DFT results

Within r2SCAN meta-GGA, Cu substituting for Zn (site 1 of 3) in MgZnSSe (space group Cm) (1 in 9) is found to have a substitutional energy of 1.9 eV.